First-principles data

Formula  Space group  System  Functional  Remark  Result
Ta2Mo  P-3m1  (11-20) surface, 9.1 Å film  EAM (force field)  -  surface energy 2.11 J/m²
orthorhombic YSc$_{2}$In$_{3}$N$_{6}$ (yttrium scandium indium nitride)  #25  Zn on the In site ($\mathrm{Zn_{In}}$) (site 1 of 3), 1 in 6  optB86b-vdW  doubtful: it includes the strain energy of another functional's geometry  substitution energy 1.02 eV
tetragonal HfCoAl$_{2}$ intermetallic  #123  neutral Co interstitial ($\mathrm{Co_{i}}$), 32-atom cell  HSE06  -  density of states within about 0.4 eV of the Fermi level 0.336 states/eV per atom; spin polarisation near the Fermi level -12.56 %; largest spin moment on one atom 1.543 μB
tetragonal Cu$_{2}$Sn intermetallic  #129  Bi on the Sn site ($\mathrm{Bi_{Sn}}$), 1 in 8  mBEEF  doubtful: it includes the strain energy of another functional's geometry  substitution energy 0.42 eV
YSi  Cmcm  -  PBEsol  -  bulk modulus 92 GPa
Pd4CuGaAs  P4/mmm  -  r2SCAN  -  lattice constant a 3.979 Å; lattice constant c 6.653 Å
orthorhombic Ta$_{6}$W$_{5}$Mo intermetallic  #71  -  EAM (force field)  -  lowest optical phonon at the zone centre (negative if imaginary) 82.09 cm⁻¹
Pd3Au4Cu  C2/m  (010) surface, 6.0 Å film  PBEsol  -  computed band gap 0.00 eV